{"formula": "clean Ru(101̄0)", "case": "reaction Ru(EtCp)2 → C14H17Ru* + H* (by C-H scission; Ru(EtCp)2 = bis(ethylcyclopentadienyl)ruthenium) at a full inhibitor layer of (dimethylamino)trimethylsilane (bound by SiMe3(NMe2) → SiC5H14N* + ½ H2; 2.2 per nm²), less one molecule per cell,, A = 0.92 nm², P = 10 Pa", "xc": "transition-state theory on optB88-vdW//r2SCAN+rVV10", "remark": "not checked against measurements; assumes that the H is carried off; crowded by its periodic images; its electronic state is in doubt; r2SCAN+rVV10's magnetism here may be an artefact; with estimated vibrations", "log10 of the net rate per site in s⁻¹, ignoring competing reactions (150 °C)": 4.2, "log10 of the net rate per site in s⁻¹, ignoring competing reactions (250 °C)": 4.1, "log10 of the net rate per site in s⁻¹, ignoring competing reactions (350 °C)": 4.1}
{"formula": "amorphous HfO₂ with 6.7 OH/nm²", "case": "reaction [C8H17S]* + Hf(NMe2)4 → NMe2* + [C8H17S]Hf(NMe2)3 (Hf(NMe2)4 = tetrakis(dimethylamido)hafnium) at a full inhibitor layer of 1-octanethiol (bound by OctSH + OH* → C8H17S* + H2O; 4.2 per nm²), less one molecule per cell,, A = 1.19 nm², P = 10 Pa", "xc": "transition-state theory on r2SCAN+rVV10", "remark": "not checked against measurements; from a constrained structure, not a true saddle; one patch of a glass that a learned potential made; the products lie above the transition state; the separated products may be too high; with estimated vibrations", "log10 of the net rate per site in s⁻¹, ignoring competing reactions (150 °C)": -8.4, "log10 of the net rate per site in s⁻¹, ignoring competing reactions (250 °C)": -8.2, "log10 of the net rate per site in s⁻¹, ignoring competing reactions (350 °C)": -8.2}
{"formula": "clean W(110)", "case": "reaction HfCl4 → HfCl3* + Cl* at a full inhibitor layer of FC6H4NH2 (bound by FC6H4NH2 → C6H5NF* + ½ H2; 2.7 per nm²), less one molecule per cell,, A = 1.48 nm², P = 10 Pa", "xc": "transition-state theory on rev-vdW-DF2//r2SCAN+rVV10", "remark": "not checked against measurements; from a constrained structure, not a true saddle; with estimated vibrations", "log10 of the net rate per site in s⁻¹, ignoring competing reactions (150 °C)": 4.2, "log10 of the net rate per site in s⁻¹, ignoring competing reactions (250 °C)": 4.1, "log10 of the net rate per site in s⁻¹, ignoring competing reactions (350 °C)": 4.1}
{"formula": "clean TiN(100)", "case": "reaction Mo(cht)(CO)3 → C10H7MoO3* + H* (by C-H scission, on the surface's metal atoms; Mo(cht)(CO)3 = tricarbonyl(cycloheptatriene)molybdenum) at a full inhibitor layer of ethanol (bound by EtOH → C2H5O* + ½ H2; 6.7 per nm²), less one molecule per cell,, A = 1.78 nm², P = 10 Pa", "xc": "transition-state theory on optB88-vdW//r2SCAN+rVV10", "remark": "not checked against measurements; a product has no bond to the surface, and might desorb; assumes that the H is carried off; with estimated vibrations", "log10 of the net rate per site in s⁻¹, ignoring competing reactions (150 °C)": -22.8, "log10 of the net rate per site in s⁻¹, ignoring competing reactions (250 °C)": -19.0, "log10 of the net rate per site in s⁻¹, ignoring competing reactions (350 °C)": -16.5}
{"formula": "clean Cu(111)", "case": "reaction Ru(PhEt)(Et-chd) → Ru(PhEt)* + Et-chd* (Ru(PhEt)(Et-chd) = (1-ethyl-1,4-cyclohexadiene)(ethylbenzene)ruthenium) at a full inhibitor layer of acetylacetone (enol) (bound by Hacac → C5H7O2* + ½ H2; 2.7 per nm²), less one molecule per cell,, A = 1.48 nm², P = 10 Pa", "xc": "transition-state theory on r2SCAN+rVV10", "remark": "not checked against measurements; a by-product's leaving isn't counted; a spectator ligand has slipped on or left its metal; from a constrained structure, not a true saddle; the inhibitors move aside, over an unknown barrier; the product can fall back, so it assumes a further step that takes 1 s; the top may be a constrained point on the way into the layer; with estimated vibrations", "log10 of the net rate per site in s⁻¹, ignoring competing reactions (150 °C)": -13.9, "log10 of the net rate per site in s⁻¹, ignoring competing reactions (250 °C)": -13.6, "log10 of the net rate per site in s⁻¹, ignoring competing reactions (350 °C)": -13.4}
{"formula": "amorphous SiO2 with 4.1 OH per nm²", "case": "reaction O-H* + Ta(NtBu)(NMe2)3 → O-Ta(NHtBu)(NMe2)3* (Ta(NtBu)(NMe2)3 = (tert-butylimido)tris(dimethylamido)tantalum) at a full inhibitor layer of (dimethylamino)trimethylsilane (bound by SiMe3(NMe2) + H* → SiC3H9* + C2H7N; 2.8 per nm²), 1.45 nm² cell, gas at 10 Pa", "xc": "transition-state theory on ωB97M-V//r2SCAN+rVV10", "remark": "not checked against measurements; one patch of a glass that a learned potential made; the product can fall back, so it assumes a further step that takes 1 s; the slab has a lower form; with estimated vibrations", "log10 of the net rate per site in s⁻¹, ignoring competing reactions (150 °C)": -27.0, "log10 of the net rate per site in s⁻¹, ignoring competing reactions (250 °C)": -25.2, "log10 of the net rate per site in s⁻¹, ignoring competing reactions (350 °C)": -23.9}
{"formula": "Si0.5Ge0.5(100)-(2×1), with one H on each dimer atom", "case": "reaction Si-H* + RuO4 → Si-(RuO4·H)*, 1.22 nm² cell, gas at 10 Pa", "xc": "transition-state theory on HSE06-D3(BJ)//r2SCAN+rVV10", "remark": "r2SCAN+rVV10 missed its lab check on sticking probabilities; a lower, reacted state exists; its electronic state is in doubt; one random arrangement of the alloy", "log10 of the net rate per site in s⁻¹, ignoring competing reactions (150 °C)": 3.9, "log10 of the net rate per site in s⁻¹, ignoring competing reactions (250 °C)": 3.5, "log10 of the net rate per site in s⁻¹, ignoring competing reactions (350 °C)": 3.2, "log10 of the net rate per site in s⁻¹, ignoring competing reactions (450 °C)": 3.0}
{"formula": "native-oxide model for ruthenium consisting of a disordered RuO₂ layer on Ru(0001) with 3.8 OH per square nanometre", "case": "reaction Ru(tmm)(CO)3 → Ru(tmm)(CO)2* + CO (Ru(tmm)(CO)3 = tricarbonyl(trimethylenemethane)ruthenium) at a full inhibitor layer of acetylacetone (enol) (bound by Hacac + OH* → C5H7O2* + H2O; 2.5 per nm²), A = 1.57 nm², P = 10 Pa", "xc": "transition-state theory on optB88-vdW//r2SCAN+rVV10", "remark": "not checked against measurements; from a constrained structure, not a true saddle; its electronic state is in doubt; one patch of a glass that a learned potential made; the constraint may raise the top; the true top may be higher; with estimated vibrations", "log10 of the net rate per site in s⁻¹, ignoring competing reactions (150 °C)": -7.7, "log10 of the net rate per site in s⁻¹, ignoring competing reactions (250 °C)": -6.3, "log10 of the net rate per site in s⁻¹, ignoring competing reactions (350 °C)": -5.4}
{"formula": "clean Mo(110)", "case": "reaction C6H13S* → C6H13* + S* at a full inhibitor layer of hexanethiol (bound by HexSH → C6H13S* + ½ H2; 5.9 per nm²), 1.54 nm² supercell", "xc": "transition-state theory on r2SCAN+rVV10", "remark": "this method missed its lab check on layers' densities and losses; the loss may only thin the layer; the product can fall back, so it assumes a further step that takes 1 s; the products may lie far above their lowest places; with estimated vibrations", "log10 of the net rate per site in s⁻¹, ignoring competing reactions (150 °C)": -1.9, "log10 of the net rate per site in s⁻¹, ignoring competing reactions (250 °C)": -1.5, "log10 of the net rate per site in s⁻¹, ignoring competing reactions (350 °C)": -1.3, "log10 of the net rate per site in s⁻¹, ignoring competing reactions (450 °C)": -1.1}
{"formula": "amorphous Si2N2O with 1.7 NH2, 3.4 OH and 3.4 NH per nm²", "case": "reaction N-H* + Ru(PhEt)(Et-chd) → N-Ru(PhEt)(Et-chd·H)* (Ru(PhEt)(Et-chd) = (1-ethyl-1,4-cyclohexadiene)(ethylbenzene)ruthenium), 1.18 nm² cell, gas at 10 Pa", "xc": "transition-state theory on ωB97M-V//r2SCAN+rVV10", "remark": "r2SCAN+rVV10 missed its lab check on sticking probabilities; a lower path may exist; its edge-sharing tetrahedra may be unusually reactive; one patch of a glass that a learned potential made; the product can fall back, so it assumes a further step that takes 1 s; the slab has a lower form; with estimated vibrations", "log10 of the net rate per site in s⁻¹, ignoring competing reactions (150 °C)": -19.5, "log10 of the net rate per site in s⁻¹, ignoring competing reactions (250 °C)": -18.9, "log10 of the net rate per site in s⁻¹, ignoring competing reactions (350 °C)": -18.5, "log10 of the net rate per site in s⁻¹, ignoring competing reactions (450 °C)": -18.1}